* HfTaNbSi6 (space group P2): WC computed Eg 0.0 eV
* MgCdZnSe3 (space group Cm): DFT (LDA) computed Eg 0.9 eV
* O3-NaCoO2 (space group R-3m), +2% biaxial strain in the (0001) plane: DFT-HSE06 computed Eg 3.9 eV
* Hf2NbCN2 (space group Imm2): HISS computed Eg 0.0 eV
* K2HgTe (space group Fm-3m): DSH computed Eg 2.7 eV
* MgYZn2Ga (space group I-4m2), on the lattice of MgYZn2Pb: DFT-HSE06 computed Eg 0.0 eV
* SiGe (space group R-3m), (0001) plane strained biaxially by +1.5%, remaining dimensions unchanged: DFT-HSE06 computed Eg 1.0 eV [experiment: Si0.5Ge0.5 (alloy, amorphous): optical gap = 1.43 eV (film, hydrogenated a-Si,Ge:H, about 50 at.% Ge, magnetron sputtered, Tauc plot)]
* Zn4SSe2Te (space group I-42m), uniaxial strain ε = -3% along [001]: DFT-HSE06 computed Eg 2.3 eV
* Mg4BiAsN6 (space group Cm), on the lattice of Mg4BiSbN6: B3LYP computed Eg 2.6 eV
* Rh2Ge (space group P-62m): DFT-HSE06 computed Eg 0.0 eV
* antiperovskite SnY3C: DFT-PBEsol computed Eg 0.0 eV
* BaCaMo2O8 (space group I-4): DFT-HSE06 computed Eg 5.1 eV
* quaternary Heusler CrFeCoGe (space group F-43m): DFT (LDA) computed Eg 0.0 eV
* calcium metaniobate (CaNb2O6) (space group C2/m), (001) in-plane biaxial strain of +1%: HSEsol computed Eg 5.3 eV
* BaCaS2 (space group P63/mmc): DD-RSH-CAM computed Eg 3.6 eV
* InCl2Br (space group C2/m), [010]–[001] shear strain: +1.5%: HSE06+D3 computed Eg 4.3 eV
* NaAgS (space group P4/nmm): DFT-HSE06 computed Eg 1.3 eV
* AlN (space group Fm-3m), at 10 GPa: GLLB-SC computed Eg 8.3 eV [experiment: AlN (phase not stated): band gap = 6.0 eV (gate dielectric)]
* GeS2 (space group P42/nmc): HISS+SOC computed Eg 2.8 eV [experiment: GeS2 (amorphous): optical gap = 3.07 eV (298 K, Tauc gap)]
* W3In (space group Pm-3n): DFT-HSE06 computed Eg 0.0 eV
* Ta4N3 (space group I4/mmm), uniaxial strain ε = +2.4% along [001]: DFT-HSE06 computed Eg 0.0 eV
* Re3C (space group P-6m2): DFT-PBEsol computed Eg 0.0 eV
* W2GaC (space group P63/mmc), at a pressure of 4.5 GPa: DFT-r2SCAN computed Eg 0.0 eV
* CrB-type scandium monosilicide, uniaxial strain ε = -1% along [010]: HISS computed Eg 0.0 eV [experiment: unstrained ScSi (Cmcm): band gap = 0 eV (metallic, no gap)]
* HfTi2GeO8 (space group Immm): DFT-PBEsol computed Eg 1.8 eV
* AgGa4AlS8 (space group P-42m): DFT-HSE06 computed Eg 2.3 eV
* Mg2TaN3 (space group C2/c): DFT-HSE06 computed Eg 2.7 eV
* Sr5MgO6 (space group C2/m), (100) in-plane biaxial strain of +3%: DFT-r2SCAN computed Eg 3.9 eV
* Zn2C3 (space group C2/m): DFT-HSE06 computed Eg 1.4 eV
* Zr4ZnSiC2 (space group P-6m2): SCAN+rVV10 computed Eg 0.0 eV
* Pb2Sn2SSe3 (space group Pmm2), ε = +1.5% along [010], all other strain components zero: DFT-r2SCAN computed Eg 0.2 eV
* KTlS2 (space group P-6m2), same cell size and shape as RbTlS2: PBEsol+D3(BJ) computed Eg 1.2 eV